Compound & System & Method & Remark & Result \\
\hline
amorphous In-Zn-O with In:Zn = 2:1 & In atom (bonded to 4 O; to 5 O without the defect; 2.03 Å from the defect) at an O vacancy (charge +2; the missing O was bonded to 3 In; nearest metals In at 2.0 Å, In at 2.5 Å, In at 3.4 Å, In at 3.5 Å and In at 3.7 Å) & HSE06 on r2SCAN geometries & such values missed their lab check, which had only other elements; a learned potential made the glass & quadrupole coupling C_Q of ¹¹⁵In 372 MHz \\
amorphous In-Zn-O with In:Zn = 5:1 & In atom (with a share of the trapped electrons; neighbours O at 2.20, 2.21, 2.23, 2.25 and 2.25 Å; nearest metal In at 2.78 Å; 2.31 Å from the defect) at interstitial H (charge -1; as a hydroxyl; nearest metals Zn at 2.2 Å, In at 2.3 Å, In at 2.6 Å, In at 2.8 Å and In at 3.4 Å) & HSE06 on r2SCAN geometries & such values missed their lab check, which had only other elements; a learned potential made the glass; it may ionize in a larger cell; metals trap two of the electrons, and in HSE06 such forms are almost never as stable as charge +1 & quadrupole coupling C_Q of ¹¹⁵In 213 MHz; field-gradient asymmetry η 0.11 \\